DFT results

Calculations on an α-In2Se3-type monolayer of Ga2S3 in its polar form (the polar form is taken with its fourfold metal below and sixfold above, in an applied vertical field D/ε0, positive upward, atoms held fixed) with LDA (remark: not checked against measurements) yield an area-normalized OOP electronic polarizability over ε_0 (slope of the potential step ΔV vs. applied field) of 7.48 Å.
Calculations on the reaction OH(surface) + HCl(g) → Cl(surface) + H2O(g) on hydroxylated bixbyite In2O3(111), with 3.4 bridging OH per nm², after replacing 2.3 OH per nm² by Cl (1.78 nm² cell) with RPBE//r²SCAN+rVV10 (remark: not checked against measurements) yield a mean energy of reaction for building up this coverage from zero of -0.74 eV and an incremental reaction energy, averaged from 1.1 per nm² up to this coverage of -0.61 eV.